{"compound": "amorphous-phase InGaZnO4", "system": "Ga atom (bonded to 4 O; 3.05 Å from the defect) at an O vacancy holding one H (charge +1; as H on metal; the missing O was bonded to 1 In, 1 Ga and 1 Zn; nearest metals Ga at 2.0 Å, In at 2.3 Å, Zn at 2.5 Å, Ga at 2.8 Å and Ga at 3.2 Å)", "method": "DFT (r2SCAN)", "remark": "not checked against measurements; a learned potential made the glass; without the cell's charged background, about 0.2 eV higher per unit of positive charge; with the core hole its sign may differ", "initial-state Ga 1s binding energy relative to the average for gallium in the defect-free film [eV]": 0.17, "initial-state ΔBE(Ga 1s) vs. the same atom without the defect [eV]": 0.13}
{"compound": "amorphous-phase Ga2O3", "system": "Ga atom (bonded to 5 O; 4.00 Å from the defect) at interstitial H (charge -1; as H on metal; nearest metals Ga at 1.6 Å, Ga at 2.5 Å, Ga at 2.6 Å, Ga at 2.8 Å and Ga at 3.7 Å)", "method": "DFT (r2SCAN)", "remark": "not checked against measurements; a learned potential made the glass; usually not the lowest form at this charge; includes a lasting rearrangement of the glass; without the cell's charged background, about 0.2 eV higher per unit of positive charge; with the core hole its sign may differ", "initial-state Ga 1s binding energy relative to the average for gallium in the defect-free film [eV]": -0.20, "initial-state ΔBE(Ga 1s) vs. the same atom without the defect [eV]": -0.03}
{"compound": "amorphous indium gallium zinc oxide with an atomic ratio of In:Ga:Zn = 3:1:2", "system": "Ga atom (bonded to 4 O; 3.07 Å from the defect) at an O vacancy holding one H (charge +1; as H on metal; the missing O was bonded to 2 In and 2 Zn; nearest metals Zn at 1.9 Å, In at 2.1 Å, In at 2.9 Å, Zn at 3.1 Å and Ga at 3.1 Å)", "method": "DFT (r2SCAN)", "remark": "not checked against measurements; a learned potential made the glass; without the cell's charged background, about 0.2 eV higher per unit of positive charge; with the core hole its sign may differ", "initial-state Ga 1s binding energy relative to the average for gallium in the defect-free film [eV]": 0.21, "initial-state ΔBE(Ga 1s) vs. the same atom without the defect [eV]": 0.00}
{"compound": "amorphous indium gallium zinc oxide with an atomic ratio of In:Ga:Zn = 1:4:1", "system": "Ga atom (bonded to 5 O; to 6 O without the defect; 2.25 Å from the defect) at an O vacancy holding one H (charge -1; as H on metal; the missing O was bonded to 3 Ga; nearest metals Ga at 1.8 Å, Ga at 2.0 Å, Ga at 2.3 Å, In at 2.8 Å and Ga at 2.9 Å)", "method": "DFT (r2SCAN)", "remark": "not checked against measurements; a learned potential made the glass; metals trap two of the electrons, and in HSE06 such forms are almost never as stable as charge +1; includes a lasting rearrangement of the glass; without the cell's charged background, about 0.2 eV higher per unit of positive charge; with the core hole its sign may differ", "initial-state Ga 1s binding energy relative to the average for gallium in the defect-free film [eV]": 0.47, "initial-state ΔBE(Ga 1s) vs. the same atom without the defect [eV]": 0.43}
{"compound": "amorphous In-Ga-Zn oxide (In:Ga:Zn = 1:2:1)", "system": "Ga atom (bonded to 4 O; 2.85 Å from the defect) at an O vacancy holding two H (charge +2; as one H on metal and a hydroxyl; the missing O was bonded to 1 In, 2 Ga and 1 Zn; nearest metals Zn at 1.8 Å, In at 2.0 Å, Ga at 2.4 Å, Ga at 2.8 Å and Ga at 3.2 Å)", "method": "DFT (r2SCAN)", "remark": "not checked against measurements; a learned potential made the glass; includes a lasting rearrangement of the glass; without the cell's charged background, about 0.2 eV higher per unit of positive charge; with the core hole its sign may differ", "initial-state Ga 1s binding energy relative to the average for gallium in the defect-free film [eV]": -0.05, "initial-state ΔBE(Ga 1s) vs. the same atom without the defect [eV]": 0.15}
{"compound": "amorphous In-Ga-Zn oxide (In:Ga:Zn = 2:3:1)", "system": "Ga atom (bonded to 4 O; 3.37 Å from the defect) at an O vacancy holding one H (charge -1; as H on metal; the missing O was bonded to 1 In and 2 Ga; nearest metals Ga at 2.0 Å, In at 2.1 Å, Ga at 2.2 Å, Ga at 2.6 Å and Ga at 3.4 Å)", "method": "DFT (r2SCAN)", "remark": "not checked against measurements; a learned potential made the glass; it may ionize in a larger cell; metals trap two of the electrons, and in HSE06 such forms are almost never as stable as charge +1; without the cell's charged background, about 0.2 eV higher per unit of positive charge; with the core hole its sign may differ", "initial-state Ga 1s binding energy relative to the average for gallium in the defect-free film [eV]": -0.23, "initial-state ΔBE(Ga 1s) vs. the same atom without the defect [eV]": 0.01}
{"compound": "amorphous indium gallium oxide with an atomic In:Ga ratio of 1:5", "system": "Ga atom (bonded to 4 O; 3.71 Å from the defect) at an O vacancy holding one H (charge -1; as H on metal; the missing O was bonded to 3 Ga; nearest metals Ga at 1.9 Å, Ga at 2.0 Å, Ga at 2.6 Å, Ga at 3.2 Å and Ga at 3.4 Å)", "method": "DFT (r2SCAN)", "remark": "not checked against measurements; a learned potential made the glass; metals trap two of the electrons, and in HSE06 such forms are almost never as stable as charge +1; without the cell's charged background, about 0.2 eV higher per unit of positive charge; with the core hole its sign may differ", "initial-state Ga 1s binding energy relative to the average for gallium in the defect-free film [eV]": -0.30, "initial-state ΔBE(Ga 1s) vs. the same atom without the defect [eV]": -0.09}